* film of tetragonal Sm2O2Te(101) on TiO2(110) [P4_2/mnm]: r2SCAN+rVV10 work per unit area to separate the interface into two free surfaces 0.99 J m-2, closest atomic contact across the interface 2.36 Å, interface dipole Δ -2.10 eV
* Ta contact on CdSe(0001): r2SCAN with HSE06 band edges (remark: this method failed a lab check: a barrier's change between two contacts on one III–V crystal; this method failed a lab check: a barrier's change between two nitrides or other such compounds on Si or Ge) n-type Schottky barrier height -0.46 eV, p-type Schottky barrier height 1.87 eV